DFT results

crystal  symmetry  system  functional  remark  result
single Fe atom adsorbed at an A-type, square-microfaceted step of Ir(111)  -  -  RPBE  the same calculation in r2SCAN+rVV10 missed its lab check on barriers  upper-terrace surface diffusion activation energy, hop mechanism 0.239 eV; diffusion barrier for hopping along the lower step edge 0.760 eV; activation energy for hopping down over the step edge, starting at the upper edge 0.376 eV; ΔE_ES for the hopping mechanism, E_TS(descent) − E_TS(terrace) 0.122 eV; push-out barrier for step descent, from the upper edge 0.812 eV; additional step-edge barrier for exchange descent, taken as descent saddle energy minus terrace saddle energy 0.559 eV
monoclinic HfO2  P21/c  In on Hf's site next to interstitial Cu, charge -1, spin 1/2, about C1 symmetry, nucleus: Hf with 7 O at 2.08 to 2.30 Å and 1 Cu at 2.58 Å, 2.58 Å from the atom with the most spin  PBEsol on HSE06 geometries  this charge is never the stable one  Voronoi spin population of the atom 0.141 electrons
hydrolysis of the Ge-Ge bond in GeH2(GeH3)-GeH3 (a cluster model of germanium) in aqueous solution  -  direct path (no adduct), 1 extra explicit water, pure water  LC-ωPBE-D3(BJ)/SMD//B3LYP-D4  this method missed its lab check; a lower path may exist; ωB97M-V's barriers for Ge and SiGe are far above those from measured etch rates  activation free energy at 25 °C (largest rise from the reactants or any earlier minimum) 209.0 kJ mol⁻¹; decadic logarithm of the Eyring–Polanyi rate per bond in s⁻¹ at 25 °C in neat water -23.8
clean Si(001)-(2×1) surface  -  band of the Si-O stretch of OH bonded to Si (mixed with the motion of the slab's own bonds; bend of OH bonded to Si; one mode per cell) at the reacting site after the step H2O(g) → OH* + H* (at the two atoms of one dimer (bare Si and bare Si)), 2.4 nm² per periodic cell  r2SCAN+rVV10  the product may have lower forms  harmonic wavenumber 883 1/cm; harmonic frequency of the deuterated isotopologue (D replacing H) 843 1/cm